DFT results

| Compound | Symmetry | System | Functional | Remark | Result |
|---|---|---|---|---|---|
| monoclinic HfO2 | P21/c | C on O's site next to Ta on Hf's site, charge +3, on the O site with 3 Hf at 2.04 to 2.14 Å | DFT (r2SCAN) | such values missed their lab check | O 1s initial-state CLS (binding-energy scale, perfect-crystal reference) of one atom at a distance of 3.4 Å from the defect centre 0.49 eV; O 1s initial-state CLS (binding-energy scale, perfect-crystal reference) of one atom at a distance of 3.8 Å from the defect centre 0.55 eV; O 1s initial-state CLS (binding-energy scale, perfect-crystal reference) of one atom at a distance of 3.9 Å from the defect centre 0.44 eV; initial-state O 1s core-level binding-energy shift relative to the perfect crystal (single atom 4.1 Å from the defect center, lower value of the 2 inequivalent sites at that distance) 0.67 eV; initial-state O 1s core-level binding energy shift relative to the pristine crystal for an atom 4.1 Å from the defect center (higher value of 2 inequivalent site types at that distance) 0.87 eV |
| ZrHfO4 | Pc, no. 7 | substitutional yttrium impurity at the hafnium site neighboring a substitutional tungsten impurity at the hafnium site, polar orthorhombic, layer-by-layer Hf/Zr ordering on (001), defect charge +1 | DFT (r2SCAN) | such values missed their lab check | initial-state O 1s core-level binding energy shift relative to the pristine crystal for an atom 3.9 Å from the defect center (higher value of 2 inequivalent site types at that distance) 0.42 eV; O 1s initial-state CLS (binding-energy scale, perfect-crystal reference) of one atom at a distance of 4.0 Å from the defect centre -0.06 eV |